First-principles data

We ran r²SCAN ΔSCF on r²SCAN+rVV10 geometries on a Si atom (bonded to 2 H and 2 N) of intact adsorbed SiH2(NMe2)2 on amorphous Al2O3 with 7.2 OH per nm² (coverage 0.90 per nm²) (remark: not checked against measurements; one small patch, and a learned potential made the glass; the surface is metastable, as it has a lower form) and found that its core-level Si 2p3/2 binding-energy shift (relative to Si bonded to 2 H and 2 N in gaseous SiH2(NMe2)2) is 0.43 eV, its initial-state part of the Si 2p3/2 shift (relative to Si bonded to 2 H and 2 N in gaseous SiH2(NMe2)2) is 1.38 eV and its final-state (screening) part of the Si 2p3/2 shift (relative to Si bonded to 2 H and 2 N in gaseous SiH2(NMe2)2) is -0.95 eV.
We ran HISS on a near-interface Ga dangling bond backed by three N, SiO2 on the polar faces of GaN (0.7 Å into the GaN from interface 1, the Ga face, (0001), of GaN against SiO2, total charge 0, reaction: Ga-H + HF → Ga-F + H2) (remark: one path at one site in one model; the H2 is bound to the site; an end point may not be fully relaxed; not checked against measurements) and found that its ΔEIS relative to a lone neutral passivated DB and HF gas is -0.06 eV and its total-energy change from separated reactants to separated products is -0.50 eV.
When Mo(CH3)Cl* → MoCl* + CH3* on Mo(110) is calculated with rev-vdW-DF2 (remark: this method missed its lab check), the activation energy from the adsorbed reactant is 0.81 eV.
When interstitial N at the coincidence interface of tetragonal MoSi2(110) with two sheets of graphene (one solute atom per 0.71 nm², matched at 4:13 surface cells, rotated by 13.9°, graphene strained by 2.1% and 1.8%) is calculated with RPBE+D4 (remark: the same calculation in r2SCAN missed its lab check; an idealized interface, with no sites tried inside the graphene), the change in ideal work of separation per segregant atom, Rice-Wang thermodynamic model, segregant on the MoSi2 fracture surface (negative if embrittling) is -0.24 eV.